tantalum niobium carbide TaNb5C3 (space group R3, #146), neutral Nb-site vacancy (site 3 of 3), supercell size: 36 atoms, reference: pure elements
functional: r²SCAN+SOC
remark: doubtful: it includes the strain energy of another functional's geometry
defect formation energy: 5.20 eV

Sc4Ag2ZnAl intermetallic (space group R-3m, #166), neutral Ag-on-Sc antisite (14-fold site), supercell size: 32 atoms, reference: pure elements
functional: r²SCAN+SOC
remark: doubtful: it includes the strain energy of another functional's geometry
defect formation energy: 0.83 eV